Simulation summary

free-standing (101) slab of tetragonal (P42/nmc) ZrO2 with 6 cation layers, indexed on a 3.6 × 3.6 × 5.2 Å cell, with 2 H2O taken up on each face, doped with 1 Ge for Zr per 45 Å² cell, dopants in the middle layers by r2SCAN on r2SCAN+rVV10 geometries (remark: not checked against measurements) -> solution energy E_sol of Ge from rutile-type GeO2, with release of monoclinic ZrO2 0.379 eV per Ge
Pca2_1 Hf0.5Zr0.5O2 (111) slab in vacuum (6 cation layers), polar axis c, Hf and Zr in alternate planes, with 1 × (OH⁻ added on the positive face and H⁺ added on the negative face), doped with 1 Ge for Hf per 45 Å² cell, dopants in the outermost cation layer at the polarization's positive face by r2SCAN on r2SCAN+rVV10 geometries (remark: not checked against measurements) -> solution energy E_sol of Ge from rutile-type GeO2, with release of monoclinic HfO2 0.371 eV per Ge